{"compound": "L21 GeMnRu2", "method": "revTPSS", "remark": "in its own antiferromagnetic order", "magnetic moment per atom [Bohr magnetons per atom]": 0.00}
{"compound": "YbFe2O4", "space_group": "R-3m", "method": "HSE06+D3", "remark": "D3 may have made this false", "magnetic moment per atom [Bohr magnetons per atom]": 0.14}